First-principles data

Compound & System & Theory & Remark & Result \\
\hline
hydrogen–xenon neutral-atom pair in isolation & lowest state found, E(AB) − E(A) − E(B) & scalar-relativistic CCSD(T) & not checked against measurements & interatomic potential at 0.6 Å 85.69 eV; interatomic potential at 0.7 Å 54.53 eV; interatomic potential at 0.8 Å 35.11 eV; interatomic potential at 0.9 Å 22.85 eV; interatomic potential at 1 Å 15.17 eV; interatomic potential at 1.1 Å 10.39 eV \\
asymmetric 61.9° grain boundary (1 -5 5)/(-7 -1 1) (Σ17) in CsCl-type RuAl & - & r²SCAN & a lower structure may exist & radius of the largest empty sphere, measured to the nearest nucleus 2.12 Å \\